{"compound": "yttrium gallium scandium arsenide Y2GaScAs4", "space_group": "P3m1, No. 156", "system": "at 3 GPa", "method": "PET-MAD-S 1.6 (machine-learned potential)", "volume [Å³/atom]": 26.7}
{"compound": "GaInSeTe", "space_group": "R3m, No. 160", "method": "LDA", "volume [Å³/atom]": 28.1}